Computed values

r2SCAN run on rocksalt InAs [Fm3̄m, cubic] finished: electronic density of states near the Fermi level (within about 0.2 eV) = 0.543 states/eV per atom, mean Fermi velocity ⟨v_F⟩ = 7.956 10⁵ m/s, Hill shear modulus = 32.98 GPa, VRH-averaged elastic modulus E = 85.88 GPa, C12 = 33.87 GPa, C44 = 22.27 GPa [measured: InAs (F-43m): Young's modulus 74 GPa; InAs (zincblende, F-43m): shear modulus 31.4 GPa (isotropic polycrystal average)]